## GaN (P63mc) with Al on 1.39% of the Ga sites (6.1×10²⁰ cm⁻³), periodic array of neutral dopants, at the undoped r2SCAN lattice, no spin-orbit coupling
r²SCAN results
remark: not checked against measurements
calculated undoped host band gap: 2.326 eV
calculated doped-supercell band gap (filled to empty bands, sampled k-points): 2.349 eV

## ordered InAs₀.₂₅P₀.₇₅ (space group P4̄3m), interstitial Fe atom, chemically ordered alloy
r²SCAN+rVV10 results
r_min(Fe–P), charge state q = +2: 2.42 Å
r_min(Fe–P), charge state q = +1: 2.44 Å